| Crystal | Symmetry | Functional | Remark | Result | observed |
|---|---|---|---|---|---|
| MgZnNi₄O₈ | C2/m | HSE06 | - | calculated minimum direct band gap 2.04 eV | - |
| LaCo6Ge4 | P-6m2 | r2SCAN | - | Ge 4s electron count per atom (filled states) 1.4; barycentre of the filled part of the Ge 4s band referenced to the Fermi energy -9.27 eV; Ge 4p electron count per atom (filled states) 3.0; barycentre of the filled part of the Ge 4p band referenced to the Fermi energy -3.82 eV | - |
| BaAu₂Zn₃ | P6/mmm | r2SCAN | - | Ba 5d PDOS at EF (states/eV/Ba atom) 1.09; Au 5d PDOS at EF (states/eV/Au atom) 0.090; Zn 3d PDOS at EF (states/eV/Zn atom) 0.007 | - |
| CsK2Na3Br6 | C2/m | r2SCAN+rVV10 | - | absolute value of eQV_zz/h at the potassium nucleus 1.58 MHz; highest zero-field quadrupole resonance frequency of the K nuclei 0.803 MHz | - |
| C₁₃H₁₀CrO₅S | P-1 | r2SCAN+rVV10 | - | minimum hydrogen–carbon bond distance d_min 1.08 Å; minimum carbon–oxygen bond distance d_min 1.15 Å; dNN(C–C) 1.38 Å; minimum carbon–sulfur bond distance d_min 1.76 Å; minimum chromium–carbon bond distance d_min 1.82 Å | - |
| zinc metagermanate (ZnGeO₃) | C2/c | r2SCAN | - | Vzz(Ge) -9.16 ×10²¹ V/m²; EFG asymmetry parameter η at the Ge site 0.35; absolute value of eQV_zz/h at the germanium nucleus 43.4 MHz; highest zero-field quadrupole resonance frequency of the Ge nuclei 7.17 MHz | - |
| NaLiUBr₆ | P-31c | r2SCAN+U | - | ⟨V_Bader⟩(Na) 10.2 Å^3; ⟨V_Bader⟩(Li) 4.0 Å^3; ⟨V_Bader⟩(U) 20.2 Å^3; ⟨V_Bader⟩(Br) 40.9 Å^3 | - |
| LiCl·H₂O | Cmcm | r2SCAN shifted to the HSE06 gap | - | long-wavelength index of refraction 1.61; ε_inf 2.59; refractive index at 589 nm 1.63; long-wavelength refractive-index anisotropy 0.029; birefringence at 589 nm 0.029; Abbe number Vd 56 | LiCl(H2O) (tetragonal, P42/nmc): refractive index = 1.63 (at 589 nm) |
| Ti₃Pd₄Zn₂ | C2/m | r2SCAN | - | E_f -0.56 eV/atom | - |
| Sr₂Ni₄Sn₃Ge | P-4m2 | r2SCAN | - | mass density 6.98 g/cm³ | - |
| ScHf₄C₃N₂ | R-3m | r2SCAN | - | DOS at the Fermi level 0.14 per eV per atom | - |
| La₃Pt₈Ge₃ | C2/m | r2SCAN | - | unscreened Drude plasma frequency ħω_p 3.16 eV; lowest principal unscreened plasma frequency 2.61 eV; lowest plasmon frequency 13.06 eV; plasmonic figure of merit −ε′/ε″ at 633 nm 0.01; total solar absorptance of an opaque surface 44 %; T_vis of a 10 nm film 28 % | - |
| Zr₈Ir | I4/mmm | r2SCAN | - | calculated band gap with SOC 0.00 eV | - |
| Mn3F8·12H2O | P-1 | HSE06 | - | calculated E_gap 2.80 eV | - |
| CsSnI2Cl | Cm | r2SCAN+rVV10 shifted to the HSE06 gap | - | long-wavelength index of refraction 2.66; ε_inf 7.09; refractive index at 589 nm 2.89; long-wavelength refractive-index anisotropy 0.761; birefringence at 589 nm 0.884; optical absorption edge at 1 μm⁻¹ (direct transitions only) 0.75 eV | - |
| Sc₆GaAs₂ | P-62m | r2SCAN | metallic, and in good metals electrons carry most of the heat | ratio of bulk modulus to shear modulus 1.63; longitudinal wave velocity 5.86 km/s; shear wave velocity 3.40 km/s; average speed of sound 3.77 km/s; Debye characteristic temperature 410 K; κL,min 0.94 W/(m K) | - |
| LaPdAu2Zn2 | Cmmm | r2SCAN | - | reflectance at a wavelength of 450 nm 44 %; reflectance at a wavelength of 550 nm 49 %; reflectance at a wavelength of 633 nm 63 %; reflectance at a wavelength of 650 nm 65 % | - |
| Ca₂MgPd₂Ga₅ | P4/mbm | r2SCAN | - | DOS at the Fermi level 0.34 per eV per atom | - |
| FrH₂Cl₃ | C2/c | r2SCAN+rVV10 | - | electron band mass 0.38 m0 | - |
| Cs₂HgPuCl₆ | Pmmn | r2SCAN+rVV10 | - | E_f -2.01 eV/atom | - |
| Zn₂Mn(AsO₄)₂ | P-1 | r2SCAN+U | - | single-crystal elastic constant C24 -6.9 GPa; single-crystal elastic constant C25 5.1 GPa; single-crystal elastic constant C26 -3.2 GPa; single-crystal elastic constant C34 5.2 GPa; single-crystal elastic constant C35 15.9 GPa; single-crystal elastic constant C36 -1.7 GPa | - |
| Pb₂CdO₂ICl | Cm | r2SCAN+rVV10 | - | minimum cadmium–oxygen bond distance d_min 2.16 Å; minimum lead–oxygen bond distance d_min 2.27 Å; minimum cadmium–chlorine bond distance d_min 2.71 Å; minimum cadmium–iodine bond distance d_min 3.09 Å | - |
| Co₅Cr₃O₁₆ | Cm | r2SCAN+U | - | E_f -1.23 eV/atom | - |
| LaNi₃In₂ | P-62m | r2SCAN | - | volume per atom 18.0 Å^3/atom | - |
| CaScSb | I4/mmm | r2SCAN+rVV10 | - | net magnetization 0.25 μB/atom | - |
| CeNi₉Ge₄ | I4/mcm | r2SCAN | - | E_f -0.38 eV/atom | - |
| Cs₃TeO₄F | P-43m | r2SCAN+rVV10 | - | electron band mass 0.73 m0 | - |
| AgSnGe₂Se₄ | Fmm2 | r2SCAN | - | average partial charge on silver by Bader partitioning 0.39 e; average partial charge on tin by Bader partitioning 1.07 e; average partial charge on germanium by Bader partitioning 0.71 e; average partial charge on selenium by Bader partitioning -0.72 e | - |
| Cu₂HfS₃ | P2₁/m | r2SCAN+rVV10 | - | electron effective mass parallel to the layers 0.57 m0; DOS effective mass md* of the conduction band 1.7 m0; conduction-band effective DOS at room temperature 5.4e+19 per cm³; energy separation to the next conduction band 0.13 eV; effective mass of holes 1.2 m0; mh* (∥ layers) 0.81 m0 | - |
| KBiP₂S₆ | P2₁ | r2SCAN | - | single-crystal elastic constant C46 1.6 GPa | - |
| YRu2SiC | Cmcm | r2SCAN | - | reflectance at a wavelength of 450 nm 45 %; reflectance at a wavelength of 550 nm 49 %; reflectance at a wavelength of 633 nm 48 %; reflectance at a wavelength of 650 nm 49 % | - |
| In₄SbSe₃ | I4/mmm | r2SCAN+rVV10 | - | reflectance dip wavelength 690 nm; reflectance at the dip 35 % | - |